DFT results

cubic Mn4Fe7RhSi4 in P-43m by MS-PBEl (remark: doubtful: it includes the strain energy of another functional's geometry) => E_form -0.36 eV atom⁻¹
hexagonal FeGa6Ge2 in P-62m by GGA-PBEsol => lowest optical-branch frequency at the BZ center (negative for an imaginary mode) 64.68 cm⁻¹
triclinic C16H8F6O6S2 in P-1, at a pressure of 1 GPa by rVV10 => theoretical minimum vertical band gap 1.748 eV
orthorhombic YAuOS in Cmme by SevenNet-0 (machine-learned potential) => lowest optical-branch frequency at the BZ center (negative for an imaginary mode) 26.04 cm⁻¹
tetragonal Na2Fe2OSe2 in I4/mmm, spin-parallel state by GGA-PBEsol => mean atomic volume 16.9 Å³ per atom
tetragonal Mg4Sc5Ni in P4/mmm, uniaxial strain ε = -1% along [001] by r²SCAN => density of states within about 0.2 eV of the Fermi energy 0.846 states/eV per atom, strain energy E_s 0.319 meV atom⁻¹, uniaxial tensile stress (negative in compression) -0.347 GPa
rhombohedral Nb2CSe2 in R-3m, C2/m starting geometry by rVV10 => mean atomic volume 17.9 Å³ per atom
monoclinic FeMoCo16 in C2/m by r2SCAN+rVV10 => magnetization M 1.69 μB per atom